Computed values

Task: estimate the ωB97X-D3(BJ) result for the transition state of the gas-phase ligand exchange CrO2Cl2 + Al(CH3)3 → CrO2(CH3)Cl + Al(CH3)2Cl (singlet path).
Answer: Al-Cl distance (forming bond) 3.70 Å and Al-Cl Mayer bond order (forming bond) 0.00